DFT results

AlCuNiPt in P4mm by PBEsol => density of states within about 0.2 eV of the Fermi level 0.492 states/eV per atom, mean Fermi velocity 4.475 10⁵ m/s
Sn2RbCsBr6 in P4/mmm by PET-OMat-S (machine-learned potential) => volume 40.8 Å³/atom
TbH2 in Fm-3m, (111)-plane biaxial strain: -2.25% by LDA (VWN) (remark: not the ground state) => calculated band gap 0.00 eV
Co in Fm-3m by PBEsol => elastic Debye temperature 539.1 K; vs experiment: Debye temperature 410 K (cubic)
NiRu3Si4 in R3 by PET-OMat-S (machine-learned potential) => volume 12.7 Å³/atom
Sn3SiGe4 in P-43m by PBEsol => lattice constant a 5.970 Å, density 5.267 g/cm³, mean distance to the nearest neighbour 2.519 Å
TiSrO3 in R3m by PBE => lowest optical phonon at the zone centre (negative if imaginary) 106.8 cm⁻¹, mean electronic relative permittivity 5.897, long-wavelength refractive index (mean over directions) 2.428, birefringence (extraordinary less ordinary index) -0.062; vs experiment: TiSrO3 (Pm-3m): electronic permittivity 6.2 (square of refractive index); TiSrO3 (cubic, Pm-3m): refractive index 2.41 (298 K); TiSrO3 (phase not stated): size of the birefringence 0.0024 (single crystal, fully 18O-substituted, approximate low-temperature maximum, under 1.40 kV/cm along [110], rotating analyzer)
Nb in Fm-3m by PBE => lattice constant a 4.210 Å, density 8.271 g/cm³, mean distance to the nearest neighbour 2.977 Å, shortest distance from Nb to another atom 2.977 Å; vs experiment: Nb (bc cubic, Im-3m): density 8.57 g/cm³ (293 K)
MnCaB4C4 in P4/m by PBEsol => formation energy 0.05 eV/atom
V2MoRu in Fm-3m, at 3 GPa by r2SCAN => density of states within about 0.2 eV of the Fermi level 0.425 states/eV per atom
Pd3Co2Si10 in I4/mmm, (001)-plane biaxial strain: +1.6% by PBEsol => density of states within about 0.4 eV of the Fermi level 0.248 states/eV per atom, mean in-plane stress, positive in tension 1.712 GPa
HfZnO3 in R3c by MACE-MPA-0+D3(BJ) (machine-learned potential) => shear modulus (Hill average) 78.67 GPa, Young's modulus (Hill average) 195.5 GPa, elastic constant C11 235.0 GPa, elastic constant C12 71.65 GPa, elastic constant C13 74.87 GPa, elastic constant C33 224.8 GPa